Computed values

compound & space group & system & method & remark & result \\
\hline
V$_{5}$S$_{8}$ & No. 12 & +1.5% biaxial strain in the (100) plane & DFT-r2SCAN & - & magnetic moment 0.7 μB/atom \\
In$_{3}$VTi$_{4}$ & No. 139 & +3% uniaxial strain along [100] & r2SCAN+SOC & - & density of states within about 0.2 eV of the Fermi level 0.569 states/eV per atom; energy relative to the unstrained cell 5.462 meV/atom; uniaxial stress, positive in tension 3.167 GPa \\
BeCd$_{3}$S$_{2}$Te$_{2}$ & No. 6 & - & DFT-HSE06 & - & volume 27 Å³/atom \\
La$_{4}$AsPTe$_{2}$ & No. 25 & - & optB86b-vdW & - & theoretical band gap 0.0 eV \\
PdIrCo$_{2}$ & No. 11 & - & PBEsol+DMFT & - & largest lasting moment of a d shell in the paramagnet 1.121 μB; largest instantaneous moment of a d shell 1.728 μB; mass enhancement of the quasiparticles 2.422 \\
Al$_{2}$B$_{2}$P$_{3}$N & No. 156 & - & OFR2 & - & density of states within about 0.2 eV of the Fermi level 0.035 states/eV per atom \\
Ti4Pt5Al & P4/mmm & - & DFT-PBEsol & - & volume 15 Å³/atom \\
Pb$_{5}$GeO$_{8}$ & No. 2 & - & rev-vdW-DF2 & doubtful & electron effective mass 1.48 m_e \\